First-principles data

planar-constrained layered hexagonal phase of Al₀.₇₅Sc₀.₂₅N with 4.17% of the cations replaced by Mg and 4.17% of the anions by O, stress-free, one quasi-random Al34Sc12Mg2N46O2 cell / DFT (LDA) (remark: not checked against measurements) / a-axis lattice constant 3.379 Å / c-axis length 4.217 Å
h-BN-like AlN with 41.7% Lu substitution on the cation sublattice, layers constrained to be planar, stress-free, one quasi-random Al28Lu20N48 cell / DFT (LDA) (remark: not checked against measurements) / a-axis lattice constant 3.522 Å / c-axis length 4.421 Å
polar Pca2₁ phase of ZrO₂ with 6.25 cat.% Ba and compensating vacancies on 3.12% of O sites, (001) film at +2% biaxial strain, one quasi-random Zr30Ba2O62 cell / DFT-PBEsol (remark: not checked against measurements) / a-axis lattice constant 5.405 Å / b-axis lattice parameter 5.150 Å / c-axis length 5.074 Å
B2 CaTl / DFT-PBEsol / cell parameter a 3.821 Å [lab value: a = 3.855 Å (CsCl type)]
wurtzite GaN containing 4.17 at.% boron relative to total cations, (0001) film at 0% biaxial strain, one quasi-random Ga46B2N48 cell / r2SCAN+rVV10 (remark: not checked against measurements) / a-axis lattice constant 3.151 Å / c-axis length 5.134 Å
wurtzite GaN containing 8.33 at.% scandium relative to total cations, (0001) film at -3% biaxial strain, one quasi-random Ga44Sc4N48 cell / DFT-r2SCAN (remark: not checked against measurements) / a-axis lattice constant 3.116 Å / c-axis length 5.292 Å
B4 ZnO with 2.08 uncompensated O vacancies per 100 O sites, stress-free, Zn48O47 cell / DFT-PBEsol (remark: not checked against measurements) / a-axis lattice constant 3.219 Å / c-axis length 5.197 Å
Si-substituted rutile TiO₂ (1 Si_Ti per 8-f.u. cell), (110) film clamped to the lattice of SnO2, space group P1, the ideal rutile cell's axes a ≤ b / DFT-PBEsol (remark: not checked against measurements; for one orientation of the dopants) / a-axis lattice constant 4.597 Å / unit cell parameter b 4.629 Å / cell length c 3.211 Å / V_cell/Z 33.99 Å^3 / maximum deviation from 90° of the angles between lattice vectors 3.6 °
wurtzite AlN with Y on 25% of the cation sites, with the dopants filling adjacent basal planes in turn, stress-free, Al36Y12N48 cell / r2SCAN+rVV10 (remark: not checked against measurements) / a-axis lattice constant 3.245 Å / c-axis length 5.302 Å
AlN (wurtzite), Mg content 4.17% and Hf content 4.17% of cation sites, stress-free, one quasi-random Al44Mg2Hf2N48 cell / DFT (LDA) (remark: not checked against measurements) / a-axis lattice constant 3.120 Å / c-axis length 4.958 Å
polar orthorhombic (Pca21) HfO2 with Ca on 3.12% of the cation sites and compensating vacancies on 1.56% of the O sites, (001) film at +3% biaxial strain, one quasi-random Hf31CaO63 cell / DFT-PBEsol (remark: not checked against measurements) / a-axis lattice constant 5.389 Å / b-axis lattice parameter 5.172 Å / c-axis length 4.980 Å
oxygen-deficient ferroelectric o-phase HfO₂ (Pca2_1), uncompensated, O-site vacancy fraction 1.56%, (111) film at -2% biaxial strain, Hf32O63 cell / DFT (LDA) (remark: not checked against measurements) / a-axis lattice constant 5.134 Å / b-axis lattice parameter 4.939 Å / c-axis length 4.956 Å